Simulation summary

We ran r²SCAN+SOC on the (110) surface plane of TiPt2Cu [P4/mmm] (slab thickness = 9.1 Å) and found that its density of states within about 0.2 eV of the Fermi level is 0.350 states/eV per atom.